DFT results

missing O atom near the interface of amorphous SiO2 with amorphous InGaZnO4, atomistic model 2, 1.3 Å into the amorphous InGaZnO4 from interface 2, total charge +2, reaction: H in the O vacancy + H on a nearby anion → the vacancy + H2; r2SCAN + harmonic transition-state theory (remark: one path at one site in one model; the reactants have a lower arrangement; only H's modes are counted, with one too many at the saddle; no tunnelling; not checked against measurements); k_H/k_D for the forward reaction at 125 °C 1.8; k_H/k_D for the forward reaction at 400 °C 1.3
a Ge dangling bond (backed by three O) near the interface of GeO2 on Ge(001), 3.7 Å into the amorphous GeO2 from interface 2, total charge 0, reaction: Ge-H + H′2 → Ge-H′ + HH′; r2SCAN + harmonic transition-state theory (remark: one path at one site in one model; only H's modes are counted; no tunnelling; not checked against measurements); k_H/k_D for the forward reaction at 125 °C 2.0; k_H/k_D for the forward reaction at 400 °C 2.0
near-interfacial N-centered dangling bond (back-bond atoms: 2 Si) in a nitrided-SiO2-on-Si(001) structure, 1.9 Å into the amorphous SiO2 from interface 2, total charge 0, reaction: N-H → bare N + H in a nearby bond; r2SCAN + harmonic transition-state theory (remark: one path at one site in one model; only H's modes are counted; no tunnelling; not checked against measurements); k_H/k_D for the forward reaction at 125 °C 5.4; k_H/k_D for the forward reaction at 400 °C 2.8; reverse H/D kinetic isotope effect at 125 °C 2.5; reverse H/D kinetic isotope effect at 400 °C 1.8
SiO2 on Si0.75Ge0.25(001) strained to Si, Si dangling bond (backed by two Si and one Ge, a model of the Pb1 centre) near the interface, 1.0 Å into the Si0.75Ge0.25 from interface 1, total charge 0, reaction: Si• + HF → Si-F + H; r2SCAN + harmonic transition-state theory (remark: one path at one site in one model; a route with other bond changes is lower; an end point may not be fully relaxed; more than one step, with one saddle converged; the path dips below its start; only H's modes are counted; no tunnelling; not checked against measurements); k_H/k_D for the forward reaction at 125 °C 7.2; k_H/k_D for the forward reaction at 400 °C 3.1